Calculated properties

## CH3CH(CH3)OH(ads) on Ti5Si3(0001) with Si/Ti termination
rev-vdW-DF2 results
remark: the program warned about an electronic state
minimum bond length from adsorbed-species oxygen to surface titanium: 2.12 Å
C-C bond length of the adsorbed species: 1.51 Å
d(C–O) in the adsorbate: 1.48 Å